Relaxed structures from a DFT study of Zn on Si's site near the interface of amorphous SiO2 on amorphous InGaZnO4 (model 2)

They can include metastable forms and reference structures, such as a clean host or a free molecule. Learned potentials proposed many of the starting structures, and made any amorphous part.

A periodic cell (Ga40In40O300Si69Zn41, charge -2), relaxed in HSE06:
490
Lattice="11 11 0 -11 11 0 0 0 26.7144" pbc="T T T"
In -2.708 5.697 0.037
In -2.558 16.639 0.011
In -0.035 9.104 0.09
In 0.091 20.029 0.089
O -7.319 9.175 0.18
O -4.058 12.418 0.153
O 6.973 12.411 0.286
Zn -2.041 12.248 0.351
Zn -0.286 3.498 0.61
O -3.751 3.905 0.553
O -3.763 14.894 0.558
O -4.304 6.964 0.712
Zn -0.338 14.629 0.715
O -4.206 17.776 0.694
O 6.814 9.353 0.919
Zn 5.909 11.034 0.928
O -4.015 9.531 1.002
O -1.219 10.639 1.032
Ga 2.507 10.629 0.973
O 9.832 10.554 0.979
Ga -8.403 10.566 1.122
Zn -5.081 11.126 1.054
Zn 2.672 7.629 1.18
Zn 2.765 18.64 1.171
O -1.144 18.9 1.342
O -1.179 7.944 1.415
Zn 2.369 2.618 1.748
O 3.995 6.357 1.704
O 1.464 9.257 1.732
O 4.215 11.007 1.721
Zn -0.112 17.27 1.659
Zn 2.386 13.64 1.769
O 3.959 17.311 1.756
O 1.549 20.173 1.788
O -6.75 11.084 1.873
O -1.499 13.471 1.918
O -1.283 2.598 2.032
O 1.058 4.16 1.994
O -1.975 5.412 2.048
O -9.369 11.898 2.118
O 1.649 11.915 2.122
In 8.568 9.229 2.249
O 1.044 15.104 2.154
Zn -0.277 6.548 2.329
O -2.001 16.392 2.25
Zn -0.497 0.797 2.356
In -2.412 9.283 2.385
Zn -0.411 11.827 2.456
In -3.085 3.464 2.599
In -5.262 6.692 2.604
In 5.792 6.652 2.571
In -3.099 14.557 2.7
O 1.503 6.902 2.91
O -7.427 14.418 2.939
O 1.327 17.796 2.921
O 3.567 14.433 2.999
In 2.852 5.318 3.174
In 2.793 16.322 3.223
O 7.448 7.728 3.438
Ga 4.527 10.325 3.43
O -4.39 13.092 3.436
O 6.619 13.099 3.425
O -3.546 7.684 3.481
Ga -6.472 10.275 3.544
O 8.919 10.851 3.506
O -4.247 5.119 3.649
Ga 1.624 8.651 3.581
O -2.076 10.888 3.602
Ga 1.553 19.522 3.61
In 0.011 3.573 3.696
O -7.522 8.775 3.744
O 3.501 8.831 3.724
O -4.235 16.15 3.728
Ga -2.504 6.029 3.822
O -4.668 10.255 3.81
O 6.318 10.268 3.753
In 0.068 14.659 3.894
Ga -2.429 17.146 3.888
Zn -6.204 13.453 4.037
Zn 4.821 13.469 4.049
Zn -9.11 11.755 4.166
Zn 1.923 11.826 4.207
O 0.22 1.659 4.301
O 0.205 12.676 4.273
O -1.842 4.153 4.41
O 4.422 6.313 4.417
O -0.934 6.786 4.408
Ga 7.362 11.703 4.393
O 4.427 17.3 4.445
O -7.194 11.667 4.518
Ga -3.66 11.729 4.462
O 3.844 11.688 4.475
O -1.791 15.137 4.542
O 0.907 10.04 4.585
O 0.883 20.979 4.581
O -1.195 17.983 4.896
O 1.519 4.654 5.062
Zn -4.162 8.729 5.134
Zn 6.858 8.742 5.095
Zn 10.095 11.152 5.11
Zn -0.907 11.205 5.175
O 1.538 15.686 5.163
Ga 5.731 16.189 5.335
Ga 3.697 7.765 5.44
Ga -5.282 16.204 5.352
Ga -7.32 7.753 5.472
O 1.766 7.817 5.534
O 8.614 12.38 5.622
O -6.455 14.713 5.606
O 4.575 14.703 5.645
O 1.757 18.78 5.557
O -2.405 12.387 5.702
O -6.017 9.062 5.978
O 5.006 9.061 5.967
Ga 2.748 3.673 6.146
In 0.263 6.333 6.059
O -2.752 9.597 6.143
O 8.241 9.636 6.138
O -4.378 6.758 6.163
O 6.613 6.767 6.177
Ga 2.779 14.668 6.18
In 0.211 17.361 6.21
O -4.882 12.005 6.283
O 6.139 12.011 6.26
In -1.978 3.272 6.382
O -3.949 4.26 6.41
Ga 1.087 9.496 6.436
O -8.556 12.85 6.423
O 2.415 12.847 6.36
O -3.977 15.265 6.448
Ga 1.076 20.488 6.443
In 4.276 11.126 6.505
In -6.78 11.169 6.548
In -1.987 14.281 6.483
O -10.996 11.002 6.889
O 0.013 11.003 6.914
O 3.924 6.743 7.036
O -1.456 5.337 7.109
O 3.926 17.736 7.068
Ga -3.272 5.817 7.332
O -8.337 9.903 7.286
O 2.678 9.923 7.261
Zn -3.194 11.4 7.302
Zn 7.836 11.406 7.261
Zn -4.868 13.735 7.285
Zn 6.146 13.731 7.267
O -1.477 16.29 7.313
Ga -3.285 16.828 7.348
Ga 0.889 1.509 7.413
O -0.14 3.027 7.395
O -0.149 8.367 7.443
Ga 0.912 12.505 7.429
Zn -5.472 7.791 7.492
Zn 5.528 7.795 7.487
O -0.123 14.014 7.46
O -0.131 19.377 7.509
Ga -1.965 8.853 7.579
Ga -1.962 19.852 7.554
O 2.79 4.175 7.91
O 2.813 15.147 7.946
O 1.029 6.13 8.149
O 8.047 13.291 8.127
O -2.977 13.286 8.176
O 1.053 17.122 8.231
Ga 2.938 6.005 8.365
O -2.795 7.417 8.372
Ga 2.955 16.98 8.398
O -2.814 18.446 8.383
Zn -0.082 4.557 8.585
O -6.606 11.614 8.633
O 4.404 11.627 8.607
Zn -0.044 15.527 8.687
O -2.641 10.134 8.8
O 8.381 10.14 8.791
Zn -7.706 13.544 8.875
Zn 3.322 13.509 8.887
O -5.627 14.086 9.027
O 5.414 14.079 9.024
O -3.828 5.276 9.077
O -5.594 8.742 9.087
O 5.401 8.74 9.086
O 1.643 12.445 9.122
O -9.378 12.473 9.111
O -3.848 16.292 9.1
Ga 0.627 7.83 9.202
In -7.471 9.711 9.183
In 3.534 9.718 9.16
Ga 0.636 18.844 9.264
O 2.538 7.754 9.538
O 2.552 18.764 9.607
Ga -2.408 2.695 9.81
O 4.134 5.774 9.824
Ga -2.305 6.187 9.828
Ga -2.404 13.714 9.838
O 4.153 16.77 9.845
Ga -2.309 17.192 9.823
Ga -5.377 15.673 9.93
Ga 5.642 15.666 9.928
O 0.478 9.576 10.043
Zn -1.174 10.579 10.015
Zn 9.827 10.584 10.034
O -1.523 4.388 10.145
O 0.484 20.577 10.111
O -1.059 1.515 10.209
O -0.691 7.082 10.24
In 7.071 8.982 10.237
O -1.066 12.51 10.246
O -1.54 15.393 10.203
In -3.953 8.967 10.274
O -0.7 18.079 10.263
In -5.737 12.352 10.417
In 5.29 12.352 10.405
Ga 0.67 1.997 10.557
Ga 0.676 12.985 10.553
O 1.037 3.784 10.94
O -7.319 13.631 10.871
O 3.711 13.644 10.869
O 1.038 14.789 10.896
Ga 3.662 7.073 11.141
O 3.461 10.546 11.058
O -7.533 10.561 11.08
O 7.356 13.139 11.118
O -3.666 13.161 11.104
O -3.142 7.137 11.19
Ga 3.664 18.082 11.168
O -3.151 18.151 11.19
O -4.902 10.634 11.303
O 6.085 10.626 11.286
O -2.278 9.725 11.52
O 8.715 9.743 11.531
Ga 2.739 3.889 11.71
In 1.549 10.083 11.737
Ga 2.741 14.899 11.686
In -9.443 10.116 11.795
O 5.936 15.743 11.758
O -5.109 15.753 11.769
Zn -0.446 4.639 11.942
O -5.726 7.839 11.902
O 5.24 7.84 11.923
Zn -0.435 15.683 11.928
O 0.884 1.095 12.134
O 0.93 12.076 12.121
In -1.358 7.933 12.244
O 2.98 5.664 12.268
O 2.651 8.238 12.263
O 2.975 16.672 12.266
In -1.371 18.953 12.255
O 2.698 19.273 12.345
In -3.331 11.417 12.382
In 7.596 11.376 12.45
In -6.59 9.632 12.724
In 4.369 9.628 12.74
Zn -4.113 14.383 12.677
Zn 6.922 14.375 12.685
O -0.261 6.284 12.848
In -4.328 6.412 12.775
In -4.345 17.433 12.769
O -0.247 17.317 12.859
Zn 1.436 7.007 13.164
Zn 1.43 18.067 13.223
O 0.288 9.036 13.302
O 0.287 20.045 13.354
O 2.645 3.407 13.489
O -4.765 12.773 13.472
O 6.179 12.827 13.512
O 2.611 14.41 13.461
O -0.641 3.384 13.646
O -2.904 4.662 13.595
O -0.673 14.407 13.575
O -2.944 15.684 13.574
O -2.838 7.518 13.847
O 2.444 10.431 13.8
O -8.637 10.56 13.841
O -2.872 18.581 13.845
In 1.017 2.068 13.925
O -2.035 11.611 13.862
In 0.963 13.095 13.887
O 8.831 11.485 13.984
O -5.489 10.442 14.212
O 5.542 10.479 14.178
In 3.481 5.094 14.285
In 3.463 16.078 14.281
O -5.704 6.177 14.442
O 5.289 6.215 14.459
Si 1.137 9.812 14.48
Si 1.101 20.86 14.533
Si -1.807 4.005 14.615
Si -1.827 15.02 14.563
Si -5.375 11.956 14.736
Si 5.58 11.98 14.764
O 0.179 11.032 14.99
O 2.151 6.483 15.072
Si -1.455 10.888 15.14
O -10.899 11.025 15.089
O 2.186 17.505 15.096
O 4.13 12.54 15.248
O -6.777 12.629 15.197
O -1.964 9.385 15.349
Si 9.474 10.836 15.269
Si -2.794 8.018 15.381
O -2.639 13.925 15.441
Si -2.879 19.017 15.4
O -2.65 2.913 15.469
O 9.075 9.299 15.534
O -6.932 8.21 15.628
O 3.99 8.232 15.609
Si -5.676 7.195 15.735
Si 5.281 7.265 15.728
O 1.615 13.456 15.737
O -1.104 15.931 15.711
O 1.693 2.452 15.769
O -1.118 4.909 15.797
O -4.352 8.073 15.85
O 6.554 8.218 15.79
O 1.413 8.88 15.767
O 1.481 19.917 15.783
O -4.38 12.049 16.019
Si 2.501 7.734 16.052
O 6.541 12.129 16.076
Si -7.772 13.453 16.136
Si 2.559 18.763 16.063
O 3.872 4.049 16.219
Si 3.135 13.408 16.155
O 3.847 14.978 16.184
O -2.08 7.141 16.518
O -1.802 11.665 16.498
Si -2.995 12.74 16.472
Si 7.947 12.779 16.535
O -2.411 17.959 16.506
O 9.093 11.65 16.602
O -5.916 6.194 16.984
O 5.067 6.292 17.006
Si -1.552 16.719 17.048
Si -1.562 5.743 17.112
O -4.797 14.979 17.437
Si -6.184 15.752 17.41
Si 4.627 15.723 17.456
O 2.554 7.427 17.622
O 2.609 18.488 17.636
O -7.689 12.949 17.651
O 3.126 12.95 17.69
O -2.745 5.007 17.933
O 5.905 14.878 17.865
O -0.321 17.287 17.927
O -3.032 13.257 17.994
O 7.924 13.377 18.036
O -2.435 15.84 18.082
O -0.393 6.05 18.192
O 0.855 0.895 18.377
O 0.763 11.682 18.404
Si -3.533 14.713 18.43
Si -3.623 3.8 18.536
O 3.619 15.798 18.685
O 4.132 4.654 18.845
Si 1.993 12.707 18.811
Si -8.824 12.796 18.775
O -0.978 20.838 19.033
Si 2.672 7.812 19.189
O -1.103 9.635 19.236
Si 2.609 18.901 19.196
O 1.629 3.226 19.278
O 1.338 14.077 19.34
O -7.941 9.428 19.438
O 3.062 9.357 19.433
Si -0.059 0.118 19.475
Si -0.115 10.914 19.547
Si -0.132 17.603 19.513
Si -0.044 6.44 19.734
O 1.129 18.585 19.727
O 1.244 7.405 19.801
O 3.808 6.966 19.948
O -7.958 12.054 19.922
O 2.897 11.993 19.95
O -3.946 14.669 19.965
O 3.62 17.995 20.049
O -3.684 3.868 20.14
O -1.361 18.462 20.116
Si 3.729 16.399 20.196
O -1.074 1.109 20.284
Si 4.071 5.418 20.286
O -1.052 11.992 20.322
O 0.073 16.197 20.267
Si -1.668 20.03 20.3
O -1.223 7.302 20.443
O 7.73 9.168 20.548
Si 2.602 10.506 20.492
Si -8.361 10.601 20.48
O 0.27 5.07 20.552
Si -1.678 8.847 20.584
O 1.008 10.359 20.587
O -9.96 10.587 20.555
Si 1.12 15.025 20.641
Si 1.458 3.974 20.702
O 5.162 16.148 20.822
O -3.27 8.858 20.956
O 2.542 15.711 21.024
O 2.836 4.742 21.078
O -5.552 16.334 21.103
Si -4.453 15.17 21.419
Si 6.472 15.438 21.404
O -1.094 20.881 21.607
Si -1.623 11.435 21.739
Si 9.478 11.486 21.73
O 1.17 2.822 21.798
O -1.152 9.842 21.795
O -3.247 11.356 21.765
O 0.604 14.123 21.847
O 3.279 10.401 21.923
O -7.756 10.459 21.935
Si 7.344 9.796 22.02
O 7.889 11.356 22.004
O -3.67 5.526 22.204
O 5.753 9.793 22.195
Si -3.743 9.852 22.188
O -5.294 14.01 22.178
O -5.332 9.727 22.322
O 5.974 14.229 22.335
O -3.199 15.577 22.275
O -0.808 1.399 22.84
Si 4.527 10.538 22.919
O -1.06 12.325 22.922
Si -6.579 10.483 23.014
O -1.435 17.317 22.973
Si 0.552 2.213 23.156
O 8.007 8.912 23.195
Si -0.141 13.639 23.195
O 4.968 12.039 23.289
O -1.446 4.899 23.394
O -2.092 7.338 23.401
Si -2.758 5.856 23.497
O -6.094 11.937 23.492
Si -2.19 16.029 23.496
Si -5.734 13.494 23.625
O -3.096 9.639 23.669
Si 5.372 13.55 23.653
O -1.105 14.782 23.745
O 1.566 17.311 23.927
Zn -0.079 18.133 23.871
O -9.552 12.205 24.064
O 0.43 3.431 24.189
O 1.045 13.059 24.159
O -7.089 14.242 24.168
O 4.007 14.248 24.224
O 0.878 5.956 24.281
O -7.194 9.746 24.291
O 4.036 9.84 24.27
Si -2.048 8.623 24.384
Si -0.277 4.835 24.484
Si 8.754 9.197 24.614
O 3.143 7.347 24.728
O -4.584 13.764 24.742
O -0.627 9.168 24.838
O 6.492 13.703 24.821
O -3.063 16.211 24.817
O -0.65 19.799 24.77
O -3.519 5.636 24.871
O 8.467 10.705 24.982
O 3.759 18.221 25.097
Si 3.974 8.623 25.307
Si 2.343 17.424 25.288
Si 2.015 6.361 25.364
Si -6.791 8.713 25.449
O 5.504 8.178 25.547
O -5.177 8.734 25.5
Si 1.235 1.277 25.684
Si 3.465 3.514 25.694
O 8.095 8.119 25.67
Si 1.091 12.566 25.702
Si 3.513 14.534 25.736
O 2.773 4.96 25.84
O -2.708 8.14 25.825
O 2.846 15.971 25.895
O -0.841 4.854 26.021
O 1.5 11.059 26.123
O -0.196 1.813 26.216
O 2.38 2.383 26.276
O -9.432 10.809 26.268
O -0.315 13.021 26.328
O 2.359 13.495 26.343
Zn 9.045 11.762 26.392
Si 6.374 13.816 26.44
Si -4.639 13.885 26.37
O 1.509 18.278 26.424
Si 6.747 8.141 26.543
O 1.293 7.118 26.586
Si -4.103 8.35 26.61
O -6.241 14.206 26.648
O 3.393 9.13 26.711
O 4.783 14.157 26.706
O -0.548 16.335 26.698
